## Cd12Zn3NiTe16 [Fmm2]
r2SCAN+rVV10 results
formation energy: -0.47 eV per atom

## MgAl2GeN4 [Pmn21]
r2SCAN meta-GGA results
density: 3.89 g/cm³
energy above competing phases: 5 meV/atom
cohesive energy: 5.17 eV/atom

## V6FeAl [Pm-3]
r2SCAN meta-GGA results
largest atomic moment: 1.80 μB
magnetisation: 0.07 T
size of the spin polarisation at Fermi level: 3 %
lead of parallel spins over the best other order: 44 meV per magnetic atom

## CdBe2Se3 [Fdd2], Ag on Cd's site
r2SCAN, against HSE06's band edges results
defect's acceptor level, above the valence-band top: 0.87 eV
defect's deepest level, from the nearer band edge: 0.87 eV

## K3(SH)S [P21/c]
derived from HSE06, and from the study of self-trapping (r2SCAN+rVV10, with the carrier's self-interaction removed), with any spin-orbit correction results
computed band gap, with any spin-orbit shift, less the depth of the self-trapped hole's level: 1.96 eV

## InAsTe3 [Cmc21]
r2SCAN+rVV10 results
magnetic moment: 0.00 μB per atom

## HgCd2Te2Se [Cmc21]
HSE06 hybrid DFT results
computed least direct gap: 1.01 eV

## Ti4GaAlN2 [P-6m2]
HSE06 hybrid DFT results
formation energy: -1.27 eV per atom

## rubidium lanthanum tungstate (RbLaW2O8) [C2/m]
r2SCAN meta-GGA results
computed band gap: 4.12 eV

## GeSi2Se6 [Ibam]
r2SCAN+rVV10 results
density: 3.92 g/cm³
energy above competing phases: 26 meV/atom
cohesive energy: 3.73 eV/atom

## Eu3Tl2 [C2/c]
r2SCAN+rVV10 results
shear modulus: 13 GPa
Young's modulus: 35 GPa

## LaMg2Ni [Cmcm]
r2SCAN meta-GGA results
formation energy: -0.21 eV per atom